Task: estimate the r²SCAN result for NiAl6Si2 in P-62m, No. 189.
Answer: mean imaginary part of the interband dielectric function from 800 to 2500 nm 50

Task: estimate the r²SCAN result for Mg2Ti2Ir3 in R-3m.
Answer: mean imaginary part of the interband dielectric function from 800 to 2500 nm 38